According to r²SCAN+rVV10, the reaction (O)2Si(SiCl3)Cl* + H2O → (O)2Si(SiCl3)(OH)* + HCl (co-reactant's ligand exchange; following O-H* + Si2Cl6 → O-Si(SiCl3)Cl2* + HCl and then O-H* + O-Si(SiCl3)Cl2* → (O)2Si(SiCl3)Cl* + HCl; the grafted Si is bonded to two O of the surface; SiCl3 = trichlorosilyl) on amorphous SiO2 with 4.1 OH per nm² (1.45 nm² cell) (remark: one patch of a glass that a learned potential made) has a product bond length r(Si–O) for the newly formed bond of 1.61 angstrom.
According to PBEsol ΔSCF on r²SCAN+rVV10 geometries, a surface O atom (bonded to 3 Ti, and to Ta of the adsorbate; 0.5 Å below the adsorbate-free surface's top heavy atom) beside the adsorbed product of the step Ta(NMe2)5 → Ta(NMe2)4* + NMe2* on TiO₂(101) (anatase, clean surface) (surface coverage 0.86 nm⁻²) (remark: its lab check passed, but had no case like this; the product may have lower forms) has an O 1s core ionization energy (relative to the vacuum level of the surface with no adsorbate, calibrated using one experimental peak) of 535.96 eV and an O 1s relative binding energy (substrate line set to zero) of 0.29 eV.
At the DFT (r2SCAN) level, Ge on Hf's site near the interface of amorphous HfO2 on amorphous SiO2 (0.1 Å into the amorphous HfO2 from interface 2, at a site bonded to 7 O) (remark: one site in one model; one charge is only metastable; the glass itself may hold the carrier; not converged with the cell's size; the same calculation in HSE06 missed its lab check) shows a (+1/0) charge transition level above the VBM of amorphous HfO₂ of -0.75 eV.
According to DFT-PBEsol, perovskite-phase AgTaO₃ (R3̄c, cell relaxed at zero pressure, pseudocubic frame with a ≤ b ≤ c) (remark: the same calculation in r2SCAN+rVV10 missed its lab check; the soft mode is very sensitive to the pseudopotentials) has a soft-mode dielectric strength normalised to the sum over all polar phonons (E ∥ a) of 0.42, a ratio of the soft-mode dielectric strength to the ionic permittivity along b of 0.42 and a relative contribution of the soft mode to the lattice dielectric constant along c of 0.42.
At the DFT (r2SCAN) level, an O atom (bonded to 1 In and 2 Ga; 3.69 Å from the defect) at interstitial H (charge -1; as a hydroxyl; nearest metals Ga at 2.3 Å, Ga at 2.4 Å, Ga at 2.6 Å, Ga at 3.0 Å and In at 3.3 Å) in indium gallium oxide (amorphous, 1 In per 2 Ga) (remark: such values missed their lab check; a learned potential made the glass; metals trap two of the electrons, and in HSE06 such forms are almost never as stable as charge +1) shows a nuclear quadrupole coupling constant C_Q of ¹⁷O of 4.81 MHz and an asymmetry parameter η of the electric field gradient tensor of 0.16.
According to LAK on r²SCAN geometries, a Ga atom (bonded to 4 O; 3.49 Å from the defect) at an O vacancy (charge 0; the missing O was bonded to 3 Ga; nearest metals Ga at 1.4 Å, Ga at 1.8 Å, Ga at 2.2 Å, Ga at 3.4 Å and Ga at 3.4 Å) in indium gallium oxide (amorphous, 1 In per 5 Ga) (remark: such values missed their lab check; a learned potential made the glass) has a C_Q(⁷¹Ga) of 19.8 MHz.
According to r²SCAN + Landauer transport, the Ni-doped Σ13 (431)[1̄11] symmetric tilt grain boundary of bcc Mo (taking the place of molybdenum atoms, 0.99 solute atoms per square nanometre) (remark: this method missed its lab check on pure metals' clean boundaries; may not be converged) has a Δγ_GB (specific resistance change from the clean GB) of 0.047 fΩ m², a specific resistance of 0.857 fΩ m², a mean electron reflection probability of 50.4 % and a specific Landauer conductance (per unit area) of 0.5879 ×10¹⁵ S/m².
According to r²SCAN+rVV10, the TiN/o-Hf₀.₅Zr₀.₅O₂/TiN stack in short circuit ((001)-oriented Pca2_1 film, Ti-terminated (111) electrodes) (8 cation planes thick, ordered alloy, rock-salt TiN strained to fit the film, single domain, polarization counted from cubic fluorite, with Ge in place of all the outermost cations at its top interface, polarized toward the top interface, planes counted from the interface that the polarization points away from) (remark: not checked against measurements; an interface reacted) has a layer-resolved out-of-plane cation–anion polar shift (cation layer 2) of 0.30 angstrom, a layer-resolved out-of-plane cation–anion polar shift (cation layer 3) of 0.31 angstrom, a layer-resolved out-of-plane cation–anion polar shift (cation layer 4) of 0.32 angstrom, a layer-resolved out-of-plane cation–anion polar shift (cation layer 5) of 0.32 angstrom, a layer-resolved out-of-plane cation–anion polar shift (cation layer 6) of 0.32 angstrom and a layer-resolved out-of-plane cation–anion polar shift (cation layer 7) of 0.34 angstrom.
According to rev-vdW-DF2, the reaction Al(acac)Cl2* → AlCl2* + acac* on Al/Cu-terminated θ-CuAl2(101) (acac: acetylacetonate) (remark: this method missed its lab check; DFT didn't follow the whole path) has a forward barrier E_a,fwd, referenced to the adsorbed reactant of 0.37 eV and an E_TS − E(gas-phase reactant) of -0.73 eV.
At the CCSD(T)//ωB97X-D3(BJ) level, the gas-phase abstraction Al(CH3CH(CH3)O)(CH3)2 + CF3 → Al(CH3CH(CH3)O)(CH2)(CH3) + CHF3 shows a heat of reaction ΔH at 298 K of -35.0 kJ mol⁻¹.
At the harmonic transition-state theory on RPBE//rev-vdW-DF2 level, the surface reaction HCHO_ads → CH₂_ads + O_ads on single-crystal Rh(100) shows a log₁₀ of the forward rate constant k_f (s⁻¹) at 200 °C of 2.8, a log₁₀ of the forward rate constant k_f (s⁻¹) at 300 °C of 4.6, a log₁₀ of the forward rate constant k_f (s⁻¹) at 400 °C of 6.0, a log10 of the site-normalized backward rate constant in s⁻¹ at unit coverages, 300 °C of 3.5 and a log10 of the reactive uptake coefficient per gas-surface collision at T = 300 °C of -7.3.
According to ωB97M-V/SMD//B3LYP-D4, the aqueous cleavage of the Si-O bond of Si(CH3)(OH)2-OSiH3 (a cluster model of a low-k organosilicate) by water (2 further explicit waters, in pure water, associative path) (remark: this method missed its lab check) has a largest free energy barrier at 25 °C measured from the reactants or any preceding minimum of 116.5 kJ mol⁻¹ and a log10 of the per-bond transition state theory rate in s⁻¹ at 25 °C in pure H2O of -7.6.
At the r²SCAN+rVV10 level, monoclinic ZrO₂, space group P21/c, with Si on 3.12% and Ce on 3.12% of cation sites (σ = 0, single SQS configuration, Zr₃₀SiCeO₆₄) (remark: not checked against measurements) shows a theoretical electronic band gap (counting any defect levels) of 2.48 eV.
According to RPBE on rescaled r²SCAN geometries, a free-standing 0.42 nm diameter [110] nanowire of tantalum carbide (No. 225) (Ta₂C₂ per period, 4 atoms in total) (remark: this method missed its lab check on elements' work functions) has a work function Φ of 4.09 eV.
At the DFT (r2SCAN) level, one excess Ir atom in organosilicate low-k dielectric (SiCOH) with 1/4 of bridges as CH₂ (defect charge +2, E_F at mid-gap, mean over cells (lowest-energy site in each)) (remark: not checked against measurements; the glass is a bond-switching model; an electronic state is unsure) shows an E_sol vs. bulk Ir of 7.92 eV and a solution energy relative to an isolated Ir atom of 0.81 eV.
According to RPBE on rescaled r²SCAN geometries, the W-C pair (W on Ru's site and interstitial C) in ruthenium (No. 194) (96-site supercell, pair separation 3.60 Å, 2 common host neighbors, C coordinated by 6 Ru) (remark: not checked against measurements) has an E_b (positive if bound) of 0.036 eV.
According to LAK ΔSCF on r²SCAN geometries, an O atom (neighbours Zn at 2.01 Å (which has 4 O), In at 2.15 Å (6 O), In at 2.16 Å (6 O), In at 2.18 Å (5 O); 2.27 Å from the defect) at an O vacancy holding one H (charge +1; as H on metal; the missing O was bonded to 3 In and 1 Zn; nearest metals In at 2.0 Å, Zn at 2.0 Å, In at 2.3 Å, In at 2.4 Å and Ga at 3.2 Å) in amorphous In-Ga-Zn oxide (In:Ga:Zn = 2:1:1) (remark: not checked against measurements; a learned potential made the glass; without the cell's charged background, about 0.2 eV higher per unit of positive charge) has a ΔBE(O 1s) relative to the O mean in the defect-free film of -0.31 eV.
At the DFT (r2SCAN) level, an O atom (bonded to 1 In and 2 Ga; 3.63 Å from the defect) at an O vacancy holding one H (charge -1; as H on metal; the missing O was bonded to 1 In, 1 Ga and 1 Zn; nearest metals Zn at 1.7 Å, Ga at 1.9 Å, In at 2.6 Å, Ga at 3.0 Å and Ga at 3.4 Å) in amorphous In-Ga-Zn-O (In:Ga:Zn = 1:2:1) (remark: such values missed their lab check; a learned potential made the glass; it may ionize in a larger cell; metals trap two of the electrons, and in HSE06 such forms are almost never as stable as charge +1) shows a nuclear quadrupole coupling constant C_Q of ¹⁷O of 5.27 MHz and an asymmetry parameter η of the electric field gradient tensor of 0.62.
At the RPBE//rev-vdW-DF2 level, Si₃H₈* → SiH₃SiH₂SiH₂* + H* on a CoSi(100) slab (Co/Si-terminated) with a preadsorbed Cp coverage of 1.9 nm⁻² (simulation cell of 1.56 nm² in the surface plane) (remark: the clean surface's cell may differ in width; the clean surface's value is doubtful) shows a transition-state destabilization relative to the clean surface, both energies referenced to the gas (positive = less stable) of 0.80 eV.
At the DFT (r2SCAN) level, an In atom (bonded to 5 O; 3.81 Å from the defect) at an O vacancy (charge +2; the missing O was bonded to 3 In and 1 Zn; nearest metals In at 2.2 Å, In at 2.3 Å, Zn at 2.7 Å, In at 2.7 Å and In at 3.4 Å) in indium zinc oxide (amorphous, 5 In per 1 Zn) (remark: not checked against measurements; a learned potential made the glass; without the cell's charged background, about 0.2 eV higher per unit of positive charge; with the core hole its sign may differ) shows an initial-state indium 1s core-electron binding energy minus its mean value in the film without defects of -0.21 eV and an In 1s binding energy shift in the initial-state approximation, relative to the same atom without the defect of -0.10 eV.
At the r²SCAN + one-dimensional multiphonon theory with HSE06 coupling level, the Fe_Ga–Vac_Ga pair in wurtzite gallium nitride (overall spin moment 5 μB when the defect charge is -1, 6 μB when it is -2) (remark: may be a broken-symmetry spin state; the spin is unsure; a lower electronic state was found; the carrier's state changes on the way, so the curve is extrapolated; such values missed their lab check badly, and real capture can be far faster) shows a direct non-radiative multiphonon capture cross-section for electrons at 300 K, defect initially in charge state -1 of 4.3e-19 cm².
According to DFT (r2SCAN), an O atom (bonded to 4 Zn; 3.66 Å from the defect) at an O vacancy holding one H (charge -1; as H on metal; the missing O was bonded to 1 Ga and 3 Zn; nearest metals Ga at 1.7 Å, Zn at 1.9 Å, Zn at 2.1 Å, Zn at 2.3 Å and Ga at 3.5 Å) in gallium zinc oxide (amorphous, 1 Ga per 2 Zn) (remark: not checked against measurements; a learned potential made the glass; metals trap two of the electrons, and in HSE06 such forms are almost never as stable as charge +1; without the cell's charged background, about 0.2 eV higher per unit of positive charge; with the core hole its sign may differ) has an initial-state oxygen 1s core-electron binding energy minus its mean value in the film without defects of -0.39 eV and an O 1s binding energy shift in the initial-state approximation, relative to the same atom without the defect of 0.07 eV.
According to r²SCAN+rVV10, the reaction Ca-O + H2 → Ca-H + H-O of one molecule with one Ca-O bond in amorphous CaMgSi2O6 (at one 2.36 Å bond picked as typical, with the attacked Ca bonded to 6 O, and the leaving O to 1 Si, 1 Mg and 1 Ca at angles of 104° and 129° to the bond) (remark: barely checked against measurements; a learned potential made the glass; probably about 0.2 eV too low, to judge by coupled cluster on molecules; the search is unsure in glasses with a metal; the attacked bond doesn't fully break) has a saddle-point energy (isolated molecule + pristine glass taken as zero) of 2.53 eV and an E_a (from the molecule's lowest state next to the bond) of 2.56 eV.
According to hybrid DFT (HSE06), the Mg_B–Mg_B pair in cubic boron nitride (q = -1, S = 1/2, approximately C_2v symmetry) has a total boron spin population of -0.02 electrons, a total magnesium spin population of 0.03 electrons and a total nitrogen spin population of 0.99 electrons.